Formula  Symmetry  Functional  Result
Na3NpO4  Fmmm  r2SCAN meta-GGA  magnetic moment 0.00 μB per atom
CsK2CeF6  R3  r2SCAN+U  electrons per atom (filled shells, Cs 5p) 5.9; band centre from the valence band top (filled shells, Cs 5p) -9.02 eV; electrons per atom (filled shells, K 3p) 6.0; band centre from the valence band top (filled shells, K 3p) -13.97 eV; electrons per atom (filled shells, Ce 5d) 1.0; band centre from the valence band top (filled shells, Ce 5d) -5.73 eV
KPt5  P6/mmm  r2SCAN meta-GGA  absorption of a small sphere in water (400 to 700 nm) 15 μm²/μm³; absorption of a small sphere in water (700 to 1350 nm) 3.8 μm²/μm³
TlFeHfS3  Cmcm  r2SCAN meta-GGA  electrons per atom (filled shells, S 3p) 4.7; band centre from the Fermi level (filled shells, S 3p) -4.25 eV